Calculated properties

Task: estimate the GGA-PBEsol result for Ti8Mn2CoRh5 (I4/mmm).
Answer: density of states within about 0.4 eV of the Fermi level 0.867 states/eV per atom, spin polarisation near the Fermi level 3.35 %, largest spin moment on one atom 1.031 μB and energy of mixing from Ti4MnRh3 and Ti4MnCo3 in the P4/mmm structure -2.439 meV/atom

Task: estimate the r2SCAN+rVV10 result for Ge incorporated on the Al sublattice (next to 6 Al and 6 Ti) in Ti2Al3 (P4/m) (1-in-24 replacement).
Answer: density of states within about 0.4 eV of the Fermi level 0.546 states/eV per atom

Q: What does BEEF-vdW give for the ZrAuIn(10-10) surface (P-62m) (18.7 Å thin film) (remark: doubtful: it includes the strain energy of another functional's geometry)?
A: The surface energy is 1.31 J/m2.

Task: estimate the r2SCAN+SOC result for Ti7As2S2 (Imm2).
Answer: density of states within about 0.4 eV of the Fermi level 0.619 states/eV per atom